Simulation summary

formula & space group & system & method & remark & result \\
\hline
Si(100)-(2×1), with one Cl on each dimer atom & - & C atom (in CH3; bonded to 3 H, and to Si of the surface) of reacted AlMe2(OiPr) (split into C4H10AlClO (with Cl from the slab, with no bond to the surface) and CH3 (on Si)), coverage 0.85 per nm² & PBEsol ΔSCF on r²SCAN+rVV10 geometries & not checked against measurements; other products may be lower & C 1s CLS (reference: C bonded to 3 H and Al in AlMe2(OiPr) gas) -0.39 eV \\
reaction hfac* → CHC(CF3)O* + CF3CO* on Ir(100) & - & hfac: hexafluoroacetylacetonate & r²SCAN+rVV10//rev-vdW-DF2 & not checked against measurements & energy change of the surface reaction, each species adsorbed on its own -0.76 eV \\
Cu & #225 & ordered alloy formed by replacing 1 out of every 16 Cu atoms with Pt, Cu$_{15}$Pt, no net charge, symmetry Im-3m, stretched along [110], other stresses zero & r²SCAN & - & energy relative to the unstrained structure at 1% tensile strain 0.6 meV/atom; energy relative to the unstrained structure at 2.5% tensile strain 3.2 meV/atom; energy relative to the unstrained structure at 5% tensile strain 10.6 meV/atom; energy relative to the unstrained structure at 6.2% tensile strain 15.2 meV/atom; energy relative to the unstrained structure at 7.5% tensile strain 19.9 meV/atom; energy relative to the unstrained structure at 8.8% tensile strain 24.6 meV/atom \\
single hafnium adatom at an A-type step, with its square microfacet, on Re(0001) & - & - & transition-state theory on r²SCAN+rVV10 & this method missed its lab check on barriers & intralayer hop rate per path on the terrace, 25 °C 8.8e+09 s⁻¹; intralayer hop rate per path on the terrace, 100 °C 2.5e+10 s⁻¹ \\
α-cristobalite SiO2(101) with 4.9 single silanols per nm² & - & band of the O-H stretch of weakly hydrogen-bonded OH bonded to Si (the higher in wavenumber of 2 such; one mode per cell) at the reacting site after the step O-SiMe3* + MoO2Cl2 → O-MoO2Cl* + SiMe3Cl (earlier: SiMe3(NMe2) binds at O-H and loses NMe2 as HNMe2), 1.6 nm² cell & PBEsol & not checked against measurements; the product may have lower forms & infrared intensity per cell for polarization perpendicular to the surface 0.7 km/mol \\
HfF4(100) & - & reaction Hf(dmae)2* + 2 F* → Hf vacancy + HfF2(dmae)2(g) (dmae = 2-dimethylaminoethoxide) at a top Hf atom (originally bonded to 6 F), 1.52 nm² cell & RPBE//r²SCAN+rVV10 & not checked against measurements; a state may be metastable & energy cost of releasing the etch product from the surface into the gas phase 0.32 eV \\
elementary step Al(CH$_3$)$_3$(ads) + ZrF$_4$(ads) → Al(CH$_3$)$_3$F(ads) + ZrF$_3$(ads) on Al-terminated D0_23 ZrAl$_3$(110) & - & - & RPBE//rev-vdW-DF2 & this method puts whole depositions too far uphill & energy change of the surface reaction, each species adsorbed on its own 0.64 eV \\
orthorhombic NiSi & #62 & freestanding 0.67 nm thick membrane with (010) surface orientation, made, 4-atomic-layer slab, ordered Cl adsorption on the top side at a coverage of 3.5 × 10¹⁴ atoms/cm², conduction along [001] at 300 K & r²SCAN & not checked against measurements & ballistic electrical conductance per unit width with a rigid -0.2 eV shift of the Fermi level 3.11 G₀/nm; ballistic electrical conductance per unit width with a rigid -0.1 eV shift of the Fermi level 3.07 G₀/nm; ballistic electrical conductance per unit width with a rigid +0.1 eV shift of the Fermi level 2.86 G₀/nm; ballistic electrical conductance per unit width with a rigid +0.2 eV shift of the Fermi level 3.67 G₀/nm \\
polar Pca2₁ HfO$_2$ containing Y on 6.25% of cation sites together with compensating O-site vacancies on 1.56% of O sites & - & Hf$_{30}$Y$_2$O$_{63}$ SQS supercell, one configuration, matched to the polar phase's (111) plane at +2% biaxial strain, own lowest-energy orientation & r²SCAN+rVV10 & - & ECN(Y) 6.3; average bond length of Y 2.271 Å; ECN(Hf) 6.6; average bond length of Hf 2.138 Å; ECN(O) 3.3; average bond length of O 2.143 Å \\
Ru$_{24}$Ta$_{36}$C$_{40}$ in amorphous form & - & rapidly cooled from the liquid state & PBEsol & some light atoms bonded to each other; one sample is partly crystalline; a learned potential made the glass & typical distance from each Ru atom to its closest Ru neighbor 2.68 Å; typical Ru-to-nearest-Ta distance 2.69 Å; typical Ru-to-nearest-C distance 2.03 Å; typical distance from each Ta atom to its closest Ta neighbor 2.94 Å; typical Ta-to-nearest-C distance 2.13 Å; typical distance from each C atom to its closest C neighbor 2.77 Å \\
amorphous InZnO_x (In/Zn = 1/1) & - & Zn atom (neighbours O at 1.93, 1.97 and 2.06 Å; H at 1.70 Å; nearest metal Zn at 2.79 Å; 1.7 Å from the defect) at an O vacancy holding two H (charge +2; as one H on metal and a hydroxyl; the missing O was bonded to 2 In and 2 Zn; nearest metals Zn at 1.9 Å, In at 2.1 Å, Zn at 2.6 Å, In at 3.0 Å and In at 3.6 Å) & HSE06 ΔSCF on r²SCAN geometries & not checked against measurements; a learned potential made the glass; without the cell's charged background, about 0.2 eV higher per unit of positive charge & XPS chemical shift ΔE$_b$ of the Zn 2p level relative to its mean in the defect-free film 0.19 eV \\
MoO adsorbed on Si-terminated Mo3Si(110) precovered with 11.8 O per nm² & - & 1.35 nm² cell & rev-vdW-DF2 & this method missed its lab check on clean surfaces; the surface itself rearranges; the layer rearranges into a higher form than its reference, and a lower one may exist; the layer has a lower arrangement that the search missed; the clean surface was searched harder than the layer & adsorption energy penalty vs. the clean surface (positive = weaker binding) 0.58 eV \\
sublimation Ga2(CH2SiMe3)4(OSiMe3)2(s) → Ga2(CH2SiMe3)4(OSiMe3)2(g) (CH2SiMe3 has SMILES C[Si](C)(C)[CH2-]) & - & molecular crystal, sp. gr. P$\bar{1}$, Z(primitive) = 2, assumed isotypic with the In analogue & PBE0-D4//rev-vdW-DF2 & the same calculation in rev-vdW-DF2 missed its lab check on differences between like compounds & magnitude of the static lattice energy (vibrations neglected) 141.1 kJ mol⁻¹; heat of sublimation at 298 K (approximated as static energy − 2RT) 136.2 kJ mol⁻¹; D4 London dispersion contribution to the sublimation energy (no vibrations) 167.3 kJ mol⁻¹ \\
amorphous InGaO_x (In/Ga = 1/2) & - & O atom (bonded to 1 In and 2 Ga; 3.39 Å from the defect) at an O vacancy (charge +2; the missing O was bonded to 1 In and 3 Ga; nearest metals Ga at 1.8 Å, Ga at 2.3 Å, In at 2.8 Å, Ga at 3.2 Å and Ga at 3.5 Å) & r²SCAN & such values missed their lab check; a learned potential made the glass & NQCC C_Q for ¹⁷O 6.55 MHz; EFG tensor asymmetry 0.25 \\
amorphous InZnO_x (In/Zn = 1/2) & - & Zn atom (bonded to 4 O; 3.23 Å from the defect) at an O vacancy with one H 2.9 Å away (charge -1; as H on metal; the missing O was bonded to 4 Zn; the metals nearest to the vacant site are Zn at 1.5 Å, Zn at 1.6 Å, Zn at 1.8 Å, Zn at 2.3 Å and Zn at 3.2 Å) & HSE06 on r²SCAN geometries & such values missed their lab check; a learned potential made the glass; it may ionize in a larger cell; metals trap two of the electrons, and in HSE06 such forms are almost never as stable as charge +1 & ⁶⁷Zn quadrupolar coupling constant C_Q 35.5 MHz \\
ordered Hf$_{0.5}$Zr$_{0.5}$O$_2$ & #7 & V$_{\mathrm{O}}$–Si$_{\mathrm{Hf}}$ complex, polar orthorhombic phase, Hf and Zr in alternate (001) planes, charge +1, spin 1/2, on the O site with 2 Hf and 2 Zr at a mean 2.19 Å, about C1 symmetry, nucleus: Hf with 7 O at 2.07 to 2.26 Å, 3.77 Å from the atom with the most spin & PBEsol on HSE06 geometries & this charge is never the stable one & integrated spin magnetization in the atom's Voronoi volume 0.005 electrons \\
orthorhombic HfO$_2$ & #29 & Zr$_{\mathrm{Hf}}$–Sc$_{\mathrm{Hf}}$ complex, charge 0, spin 1/2, about C1 symmetry, nucleus: O with 1 Sc at 2.16 Å and 2 Hf at 2.24 to 2.25 Å, with the most spin & r²SCAN on HSE06 geometries & the electron may be partly the host's own; in a test radical the isotropic part was over 25% off the all-electron value & ¹⁷O A$_{iso}$ -88.1 MHz; ¹⁷O anisotropic HFCC A$_{aniso}$ (A∥ = A$_{iso}$ + 2A_aniso) -109 MHz \\
gas-phase protolysis MoH2(EtCp)2 + HI → MoH(EtCp)2I + H2 & - & - & PBE0-D3(BJ)//ωB97X-D3(BJ) & the same calculation in ωB97M-V missed its lab check on activation energies & ΔH‡(298 K) relative to separated reactants on the singlet surface 64.0 kJ mol⁻¹ \\
bare amorphous Al2O3 & - & surface Al atom (bonded to 3 O, and to N of the adsorbate; 0.1 Å below the adsorbate-free surface's top heavy atom) beside intact adsorbed SiMe3(NMe2), coverage 0.90 per nm² & PBEsol ΔSCF on r²SCAN+rVV10 geometries & its lab check passed, but had no case like this; one small patch, and a learned potential made the glass; its calibration, in a metal, may not carry over; at best metastable, as a reacted form is lower & Al 2p3/2 BE (vs. E$_{vac}$ of the adsorbate-free surface, one-point calibration to experiment) 78.86 eV \\
4H-SiC & #186 & S$_{\mathrm{C}}$–Ge$_{\mathrm{Si}}$ complex, at h-C and h-Si lattice sites, total magnetization 1 μB for q = +1 and 0 μB for q = 0 & DD-r²SCAN & the pair isn't bound at some charges; such barriers missed their lab check, and real ones can be far lower & classical thermal barrier for electron capture from the 1D configuration-coordinate model, starting charge state +1 0.03 eV; non-radiative electron-capture barrier by Marcus theory, starting from charge state +1 0.00 eV \\
monoclinic As2Se3 & P21/c & interstitial Cr & HSE06 & a lower state may be missing; a further charge may be stable; this method missed its lab check & maximum stable charge state, q$_{max}$ 2 e; lowest thermodynamically stable charge state -2 e \\
gaseous EtNH2 & - & name: ethylamine & binary-encounter-Bethe (BEB) theory on G0W0 levels//ωB97X-D3(BJ) & this method missed its lab check & maximum total electron-impact ionization cross section 8.79 Å² \\
surface reaction CHCHCHCHCHCH_ads → CHCHCHCCHCH_ads + H_ads on single-crystal Rh(100) & - & - & optB88-vdW//rev-vdW-DF2 & not checked against measurements & energy change of the surface reaction, each species adsorbed on its own 0.03 eV \\
hydroxylated bixbyite In2O3(111), with 3.4 bridging OH per nm² & - & reaction O-Sn(OMe)3* + H2O → O-Sn(OH)(OMe)2* + MeOH (co-reactant's ligand exchange; following O-H* + Sn(OMe)4 → O-Sn(OMe)3* + MeOH; the grafted Sn is bonded to two O of the surface), 1.78 nm² cell & HSE06-D3(BJ)//r²SCAN+rVV10 & not checked against measurements & reactant adsorption energy (negative if bound) -1.20 eV; energy of the separated products relative to the separated reactants 0.12 eV; E$_{rxn}$ at the most stable site found (separated products vs. separated reactants) 0.03 eV; energy change from separated reactants to products still adsorbed on the surface -0.22 eV; energy of desorption of the gaseous product 0.34 eV \\
amorphous In-Ga-Zn oxide (In:Ga:Zn = 1:1:4) & - & Zn atom (bonded to 4 O; 2.28 Å from the defect) at an O vacancy with one H 3.6 Å away (charge -1; as H on metal; the missing O was bonded to 2 In and 2 Zn; the metals nearest to the vacant site are In at 1.8 Å, In at 2.1 Å, Zn at 2.3 Å, Zn at 2.4 Å and In at 3.5 Å) & r²SCAN & not checked against measurements; a learned potential made the glass; it may ionize in a larger cell; metals trap two of the electrons, and in HSE06 such forms are almost never as stable as charge +1; without the cell's charged background, about 0.2 eV higher per unit of positive charge; with the core hole its sign may differ & Zn 1s XPS binding energy shift (initial-state approximation) referenced to the mean of all Zn sites in the defect-free film -0.16 eV; Zn 1s BE shift (initial state only, same atom, defective minus pristine) -0.12 eV \\
ZrO$_2$($\bar{1}$11) (monoclinic, clean surface) & - & B atom (bonded to 3 Cl, and to O of the surface) of intact adsorbed BCl3, 0.75 nm⁻² coverage & HSE06 ΔSCF on r²SCAN+rVV10 geometries & not checked against measurements & boron 1s core-electron binding energy shift (ΔCEBE) from B bonded to 3 Cl in gaseous BCl$_3$ -2.35 eV \\
β-Ga2O3 & C2/m & Zr on Ga's site next to interstitial H, charge 0, at a 6-fold site of Ga, Cs symmetry, local vibrational mode: the 2nd highest of 3 & r²SCAN & - & harmonic wavenumber 1304 1/cm; harmonic frequency calculated in the 80-atom host supercell with one k-point 1310 1/cm; harmonic vibrational frequency of the deuterated defect (H → D) 965 1/cm; ¹⁸O-labelled mode wavenumber in the harmonic approximation (label replacing one ¹⁶O at 2.25 Å from the H of the defect) 1300 1/cm \\
first intermediate in the aqueous cleavage of the Ge-Ge bond of Ge(OH)2-Ge on an edge of a ten-atom cage cut from germanium and capped with H, as on a (100) face (a cluster model of germanium) by F⁻ & - & 3 further explicit waters, etchant at 1 mol/L, associative path; at this point: adduct & ωB97M-V/SMD//B3LYP-D4 & - & Wiberg bond index of the Ge–Ge bond to the leaving group 0.91; charge of the central Ge in Knizia's intrinsic atomic orbital scheme 0.98 e; intrinsic atomic orbital (IAO) charge of the departing germanium 0.02 e; Wiberg bond index of the newly formed Ge–F bond 0.27 \\
VN(001)/P4mm-PbTiO$_3$(001)/VN(001) capacitor under short-circuit boundary conditions & - & 16 cation planes thick, ending in TiO2 below and PbO above, rock-salt VN strained to fit the film, abrupt single-domain model, at the top electrode & PBEsol with a finer k-mesh on r²SCAN+rVV10 geometries & the same calculation in r2SCAN+rVV10 missed its lab check; the electrode is strained by up to 5.3%; sensitive to spin; carriers spilled into the film in r2SCAN+rVV10, so barriers and fields reflect a pinned band edge, not the interface; electrons in the film probably pin an interface's barrier; sensitive to the k-mesh; includes any change in the interface's bonding & Δφ$_{Bn}$ on switching P from pointing toward the electrode to pointing away from it -0.06 eV \\
polar o-ZrO$_2$ co-doped on the cation sublattice with Mg (6.25%) and W (6.25%) & - & zero stress, single Zr$_{28}$Mg$_2$W$_2$O$_{64}$ SQS cell, homogeneous polarization switching with polar and spacer layers interchanged & r²SCAN+rVV10 & not checked against measurements; the band's highest image may be no saddle; another path to the same state is lower & transition-state energy for polarization switching, relative to the initial polar state 71.7 meV per formula unit \\
Si-Si bond oxidation by H$_2$SO$_5$ in water (silicon cluster model SiH(SiH$_3$)(OH)-SiH$_3$) & - & stepwise oxidation mechanism, with 3 additional explicit waters, etchant as a preformed complex at 1 M & ωB97M-V/C-PCM//B3LYP-D4 & this method missed its lab check & ΔG of the reactant complex vs. separated reactants (25 °C) 16.5 kJ mol⁻¹; ΔG‡(TS1) vs. separated reactants (Si–O formation + H transfer, 25 °C) 65.5 kJ mol⁻¹; ΔG$_{IM}$ relative to the sum of the isolated reactants (adduct intermediate, T = 25 °C) 42.2 kJ mol⁻¹; G$_{rel}$ of the product complex (25 °C, reference: infinitely separated reactants) -521.7 kJ mol⁻¹ \\
NH/TiN(111) (1 ML, bulk-continuation N sites) & - & reacted CO2 (turned into CHNO2 (with NH from the slab, on Ti)), 1.08 nm⁻² coverage & r²SCAN on r²SCAN+rVV10 geometries & an idealized termination; other products may be lower & adsorbate-modified work function 3.79 eV \\